Calculated properties

| Formula | Space group | System | Theory | Result |
|---|---|---|---|---|
| Cu3PSe4 | #121 | temperature: 300 | hybrid DFT (HSE06) | lattice thermal conductivity along the c axis at room temperature (BTE, HSE06) 2.56 W m-1 K-1 |
| V2PdO6 | #2 | temperature: 300 | hybrid DFT (HSE06) | lattice thermal conductivity along the c axis at room temperature (BTE, HSE06) 6.16 W m-1 K-1 |
| NbMg2N3 | #14 | temperature: 300, grain: 50 | hybrid DFT (HSE06) | lattice thermal conductivity along the c axis at room temperature (BTE, HSE06) 7.34 W m-1 K-1; proportion of κ_lat remaining with grain-boundary scattering in 50 nm grains at room temperature (HSE06 hybrid functional) 54.1 % |
| BaLiSb | #194 | temperature: 300 | hybrid DFT (HSE06) | lattice thermal conductivity along the c axis at room temperature (BTE, HSE06) 3.04 W m-1 K-1 |
| ordered In0.5Al0.5Sb | #115 | temperature: 300 | hybrid DFT (HSE06) | lattice thermal conductivity along the c axis at room temperature (BTE, HSE06) 15.26 W m-1 K-1 |
| SiSe | Cmc21 | temperature: 300 | HSE06+D3 | lattice thermal conductivity along the c axis at room temperature (BTE, HSE06) 14.59 W m-1 K-1 |
| GaZnAgTe3 | #20 | temperature: 300 | hybrid DFT (HSE06) | lattice thermal conductivity along the c axis at room temperature (BTE, HSE06) 3.48 W m-1 K-1 |
| α-Zn3P2O8 | - | temperature: 300 | hybrid DFT (HSE06) | lattice thermal conductivity along the c axis at room temperature (BTE, HSE06) 2.81 W m-1 K-1 |